Calculations on Cu3Au-type PaIr3 with r²SCAN (remark: metallic, and in good metals electrons carry most of the heat) yield a B/G of 1.99, a vl of 4.80 km/s, a shear sound velocity of 2.63 km/s, a Debye sound velocity vD of 2.93 km/s, a Debye characteristic temperature of 341 K and a theoretical minimum κL of 0.85 W m-1 K-1.
With r2SCAN shifted to the HSE06 gap, we obtain for BaLaBiO4 in Imma a RI (long-wavelength limit) of 2.11, an optical permittivity ε_opt of 4.46, a n(589 nm) of 2.19, a long-wavelength birefringence of 0.037, an optical birefringence at 589 nm of 0.044 and an Abbe number of 19.